DFT results

BLYP predicts that Sn incorporated on the Ge sublattice (Sn_Ge) in Ir7Y4Ge6 (Im-3m, No. 229) (16.7% Sn) has a density of states within about 0.4 eV of the Fermi energy of 0.396 states/eV per atom.

r2SCAN gives LaIrCoO6 (P312) (remark: doubtful: the average over energy may be far from the value at the Fermi level itself, and can even change the other way) a density of states within about 0.4 eV of the Fermi energy of 0.350 states/eV per atom.

r2SCAN gives a neutral Ca interstitial (Ca_i) in Pd6YCa (P-6m2, No. 187) (24-atom cell) a density of states within about 0.4 eV of the Fermi energy of 0.362 states/eV per atom.

PBEsol gives Ge substituting for Si (site 5 of 5) in CoPtNi2Si5 (P3m1) (1 in 20) a density of states within about 0.4 eV of the Fermi energy of 0.389 states/eV per atom.

HSE06 gives Ti6CO2 (Pnnm, No. 58) a density of states within about 0.4 eV of the Fermi energy of 0.476 states/eV per atom.

r2SCAN+rVV10 predicts that ZnRu6Si5 (C2/m, No. 12) has a density of states within about 0.4 eV of the Fermi energy of 0.280 states/eV per atom.

SG4 predicts that Pt substituting for Ag (site 1 of 3) in Sc6IrAg5 (Immm) (1 in 10) has a density of states within about 0.4 eV of the Fermi energy of 0.776 states/eV per atom.

HSE06 predicts that EuCa6 (R-3) has a density of states within about 0.4 eV of the Fermi energy of 1.013 states/eV per atom, a spin polarisation of the electronic states near the Fermi level of 10.68 % and a largest local spin magnetic moment μ_spin of 7.319 Bohr magnetons.

r2SCAN+D3(BJ) gives Cu incorporated on the Au sublattice (Cu_Au) in AuBe12 (I4/mmm, No. 139) (1 in 4) a density of states within about 0.4 eV of the Fermi energy of 0.229 states/eV per atom.

vdW-DF2 gives neutral C in an interstitial position (C_i) in CuPt5 (P4/mmm, No. 123) (24-atom cell) a density of states within about 0.4 eV of the Fermi energy of 1.136 states/eV per atom.

HSE06 gives a neutral Cu vacancy in Zr4PtCu (P4/mmm) (24-atom cell) a density of states within about 0.4 eV of the Fermi energy of 0.561 states/eV per atom.

HSE06 gives Ir incorporated on the Al sublattice (Ir_Al) (11-fold site) in Al3Cu2 (P-3m1, No. 164) (1 in 18) a density of states within about 0.4 eV of the Fermi energy of 0.190 states/eV per atom.

HSE06 gives a neutral vacant La site (Va_La) in InPd2La2 (P4/mbm, No. 127) (30-atom cell) a density of states within about 0.4 eV of the Fermi energy of 0.534 states/eV per atom.

r2SCAN+rVV10 predicts that CoCu3Ni (Cm) has a density of states within about 0.4 eV of the Fermi energy of 0.611 states/eV per atom, a spin polarisation of the electronic states near the Fermi level of -48.75 % and a largest local spin magnetic moment μ_spin of 1.933 Bohr magnetons.

HSE06 gives Sn substituting for Ti in MgScTiS4 (Imma) (1 in 4) a density of states within about 0.4 eV of the Fermi energy of 0.053 states/eV per atom, a spin polarisation of the electronic states near the Fermi level of 40.35 %, a net magnetic moment of the simulation cell (spin only) of 2.023 Bohr magnetons and a largest local spin magnetic moment μ_spin of 0.884 Bohr magnetons.

HISS predicts that neutral antisite Ti on the Mo sublattice (Ti_Mo) (next to 6 Mo and 2 Ti) in Mo3Ti (Cmmm, No. 65) (36-atom cell) has a density of states within about 0.4 eV of the Fermi energy of 0.609 states/eV per atom.

r2SCAN predicts that a neutral vacant Si site (Va_Si) (site 4 of 5) in Sn3Si5 (P3m1, No. 156) (32-atom cell) (remark: doubtful) has a density of states within about 0.4 eV of the Fermi energy of 0.229 states/eV per atom.

r2SCAN gives Pd3Ni2Ir4 (Immm, No. 71) a density of states within about 0.4 eV of the Fermi energy of 1.427 states/eV per atom and an excess enthalpy over a mechanical mixture of I4/mmm Ir4Ni5 and I4/mmm Ir4Pd5 of 32.08 meV per atom.

HSE06 gives Ga incorporated on the Zn sublattice (Ga_Zn) in Zn2Ag2Ba (I4/mmm, No. 139) (1 in 10) a density of states within about 0.4 eV of the Fermi energy of 0.427 states/eV per atom.

PBEsol gives neutral antisite Co on the Ru sublattice (Co_Ru) (site 3 of 4) in Al8CuCoRu6 (P4/mmm, No. 123) (32-atom cell) a density of states within about 0.4 eV of the Fermi energy of 0.574 states/eV per atom.

optPBE-vdW gives Zn8PdCa3 (C2/m, No. 12) a density of states within about 0.4 eV of the Fermi energy of 0.445 states/eV per atom.

BLYP predicts that neutral antisite Cu on the Zn sublattice (Cu_Zn) in AlZnCuNi (P4mm, No. 99) (32-atom cell) has a density of states within about 0.4 eV of the Fermi energy of 0.344 states/eV per atom.

PBEsol predicts that K substituting for La (next to 8 Co, 6 Ge, 4 La and 4 P) in La2Co4Ge3P (P4mm) (1 in 6) has a density of states within about 0.4 eV of the Fermi energy of 0.756 states/eV per atom, a spin polarisation of the electronic states near the Fermi level of 9.21 %, a net magnetic moment of the simulation cell (spin only) of 3.51 Bohr magnetons and a largest local spin magnetic moment μ_spin of 0.526 Bohr magnetons.

LDA predicts that Sc5GeTe5 (P-1) has a density of states within about 0.4 eV of the Fermi energy of 0.320 states/eV per atom.

r2SCAN gives WMo2ReB8 (Pm, No. 6) a density of states within about 0.4 eV of the Fermi energy of 0.242 states/eV per atom and an excess enthalpy over a mechanical mixture of R3m MoWB4 and R3m ReMoB4 of -6.767 meV per atom.

r2SCAN gives Li incorporated on the Mg sublattice (Li_Mg) in AlYMgGe2 (P3m1, No. 156) (11.1% Li) a density of states within about 0.4 eV of the Fermi energy of 0.133 states/eV per atom.

BLYP gives Al2IrO6 (P42/mnm, No. 136) a density of states within about 0.4 eV of the Fermi energy of 0.411 states/eV per atom.

HSE06 predicts that Au incorporated on the Ni sublattice (Au_Ni) in Ni2CaBaSi2 (P4mm, No. 99) (1 in 8) has a density of states within about 0.4 eV of the Fermi energy of 0.502 states/eV per atom.

vdW-DF2 predicts that neutral antisite vanadium on the Cr sublattice (next to 2 Cr and 6 V) in Cr5V3 (Im-3m, No. 229) (32-atom cell) has a density of states within about 0.4 eV of the Fermi energy of 0.813 states/eV per atom.

optB88-vdW gives a Ta substitutional (Ta_W) in wolfram (Im-3m, No. 229) (1 in 32) a density of states within about 0.4 eV of the Fermi energy of 0.520 states/eV per atom.

SOGGA gives Zn2Ba2GeSi (P-6m2, No. 187) a density of states within about 0.4 eV of the Fermi energy of 0.423 states/eV per atom.

PBEsol predicts that Cd incorporated on the Al sublattice (Cd_Al) (site 1 of 3) in h-Al2Ti (1 in 24) has a density of states within about 0.4 eV of the Fermi energy of 0.504 states/eV per atom.